First-principles data

formula	symmetry	system	method	remark	surface energy σ [J m⁻²]
Sc3Ni2AuSnSb2	P3m1	(10-13) surface, no spin	r2SCAN	may be polar	1.44
beta-Ga2O3	C2/m	(100) surface	r2SCAN	-	0.67
Ge4S6Si(201) surface	Cc	-	r2SCAN+rVV10	may be polar	0.24
BSe3W(0001) surface	P-3m1	-	r2SCAN+rVV10	-	0.14
MnAlSi	I4mm	(001) surface, no spin	r2SCAN	may be polar	2.20
Ag3Se4V(111) surface	P-43m	-	r2SCAN+rVV10	may be polar	0.50
Cu5NaS8V2(001) surface	P-42m	-	r2SCAN	may be polar	0.30
ReTi2Zr6(10-10) surface	R-3	-	r2SCAN	-	1.80
Bi2Cs2O12V2W(31-2) surface	C2/c	-	PBEsol	-	0.31
ordered Mg0.5Zn0.5Br2(001) surface	P2/m	-	r2SCAN	-	0.02
Sr2CdIrO6	P21/c	(101) surface	r2SCAN	perhaps lowered by a distortion	1.12
Li3Ag2Zn4	P-3m1	(0001) surface	r2SCAN	-	0.76
BeLa2O4(112) surface	Pnma	-	r2SCAN	perhaps lowered by a distortion	0.69
O4Sc5(01-12) surface	P-3m1	-	r2SCAN	-	1.25
NiAs-type MgPo(10-13) surface	-	-	r2SCAN+rVV10	-	0.52
GeSi5TaW2(100) surface	C2	-	r2SCAN	-	1.86